Simulation summary

| formula | symmetry | system | functional | remark | result |
|---|---|---|---|---|---|
| titanium aluminide | P4/mmm | He bound to the Ti vacancy, 4 Ti and 8 Al around the helium atom | DFT-r2SCAN | run without spin, though r2SCAN would give the crystal moments | Bader charge of He -0.11 e; Bader volume of He 6.4 Å³ |
| Si52N56H16 supercell representing Si-rich amorphous SiN:H with 13 at% H | - | one He atom, at rest in the lowest-energy site of one cell, centered 2.15 Å from the nearest atom of the pristine glass, shortest contact He–H 2.19 Å | r2SCAN+rVV10 | the glass is a bond-switching model | Bader charge of He -0.02 e; largest displacement of an atom of the glass 0.05 Å; strain energy of the glass 0.00 eV |